First-principles data

HfNi6Sb in #123; r2SCAN; elastic constant C11: 289 GPa; elastic constant C12: 141 GPa; elastic constant C13: 150 GPa; elastic constant C33: 272 GPa; elastic constant C44: 108 GPa; elastic constant C66: 104 GPa